{"compound": "NaTe3", "space_group": "P-3c1", "method": "r²SCAN+rVV10", "D_calc [g cm⁻³]": 5.27, "formation energy ΔEcp relative to the most competing phases [meV per atom]": 6, "cohesion energy [eV per atom]": 2.63}
{"compound": "Bi2Sn3I6", "space_group": "No. 164", "method": "r²SCAN+rVV10", "formation energy from the elements [eV per atom]": -0.41}
{"compound": "K2YGaTe4", "space_group": "No. 82", "method": "HSE06", "calculated Eg (direct) [eV]": 2.13}
{"compound": "BaMn2O(PO4)2", "space_group": "No. 5", "method": "r²SCAN+U", "formation energy from the elements [eV per atom]": -2.57}
{"compound": "Sr2CaBr6", "space_group": "No. 14", "method": "r²SCAN+rVV10", "magnetic moment per atom [Bohr magnetons per atom]": 0.00}
{"compound": "AgLuTe2", "space_group": "No. 166", "method": "r²SCAN+rVV10", "magnetic moment per atom [Bohr magnetons per atom]": 0.00}
{"compound": "Sr2Fe3O3Se2", "space_group": "Pbam", "method": "r2SCAN", "volume per atom [Å³/atom]": 15.8}
{"compound": "Ba4NiCoN4", "space_group": "No. 123", "method": "PBE", "volume per atom [Å³/atom]": 21.6}
{"compound": "NiFeCl4", "space_group": "No. 74", "method": "PBE", "volume per atom [Å³/atom]": 21.5}
{"compound": "γ-cuprous iodide", "space_group": "No. 216", "method": "r²SCAN+rVV10", "formation energy from the elements [eV per atom]": -0.17, "lab value": "formation enthalpy = -67.9 kJ/mol, or -0.352 eV/atom (298.15 K)"}
{"compound": "LiRuO2F2", "space_group": "I41md", "system": "transition: Néel", "method": "r²SCAN linear response, mean field", "linear-response MFA antiferromagnetic transition temperature T_N [K]": 1157}
{"compound": "Ho4Ni2InGe4", "space_group": "No. 12", "method": "r2SCAN", "remark": "4f moments left out", "magnetic moment per atom [Bohr magnetons per atom]": 0.00}